| Crystal | Space group | Theory | Result |
|---|---|---|---|
| Y3Cu2 | P4/mbm | DFT (r2SCAN) | stiffness coefficient c11 89.9 GPa; stiffness coefficient c12 57.7 GPa; stiffness coefficient c13 43.6 GPa; stiffness coefficient c33 99.6 GPa; stiffness coefficient c44 32.9 GPa; stiffness coefficient c66 23.7 GPa |
| Ca8Rh2Ge | Cm | DFT (r2SCAN) | volume per atom 29.7 Å³/atom |
| La4Pt2Au3 | P-3m1 | DFT (r2SCAN) | CIELAB lightness 75; a* coordinate in CIELAB color space 3; b* (CIELAB color) 8; CIELAB chroma C* 8 |
| Al(C4O4)(OH)·3H2O | P-1 | r2SCAN+rVV10 | E(VB) − E(VB−1) 0.07 eV |
| PrCuPb | P63/mmc | DFT (r2SCAN) | PDOS(EF) of praseodymium 5d orbitals per eV per atom of Pr 0.49; PDOS(EF) of copper 3d orbitals per eV per atom of Cu 0.061; PDOS(EF) of lead 6s orbitals per eV per atom of Pb 0.005; PDOS(EF) of lead 6p orbitals per eV per atom of Pb 0.11 |
| Na4InPu3S8 | R-3m | DFT (r2SCAN) | In–S nearest-neighbor distance 2.70 angstrom; Pu–S nearest-neighbor distance 2.79 angstrom; Na–S nearest-neighbor distance 2.91 angstrom |
| Ta6CoGa2 | P-62m | DFT (r2SCAN) | avg. Im ε_inter for λ from 800 to 2500 nm 39 |
| Sc6MnAl2 | P-62m | DFT (r2SCAN) | optical absorption per unit volume of a small spherical particle in water between 400 and 700 nm 21 μm²/μm³; optical absorption per unit volume of a small spherical particle in water between 700 and 1350 nm 6.4 μm²/μm³ |